Calculated properties

Within a mean-field microkinetic model on optB88-vdW//rev-vdW-DF2 (worse than guessing on published processes), thermal AB-cycle ALD of CoAl (A = CoCl2, B = Al(C2H5)3) on Al/Co-terminated CoAl(110) (doses: 10 Pa for 2 s then 100 Pa for 10 s, with 5 s purges) (remark: this model missed its lab check; growth may be false or begin too cold, as the functionals may put it too far downhill; growth from the precursor alone may be false; self-limited growth, off the film's composition, with solid C favoured) is found to have a net number of Al atoms deposited per unit area per cycle at 100 °C of 0.0066 atoms/nm².
thermal ALD of NiAl on Al-terminated NiAl(100) from Ni(iPr-amd)2, then Al(CH3CH(CH2)CH3)3 (doses: 10 Pa for 2 s then 100 Pa for 10 s, with 5 s purges, iPr-amd: N,N'-diisopropylacetamidinate) was studied in a mean-field microkinetic model on optB88-vdW//rev-vdW-DF2 (worse than guessing on published processes) (remark: this model missed its lab check; the model has no sink for the precursor's carbon, so any that stays limits growth; the cycles deposit an excess of the co-reactant's metal, with solid C favoured; the co-reactant alone keeps depositing its own metal), where its net number of Al atoms deposited per unit area per cycle at 300 °C equals 110 atoms/nm² and its net number of Ni atoms deposited per unit area per cycle at 300 °C equals 0.00 atoms/nm².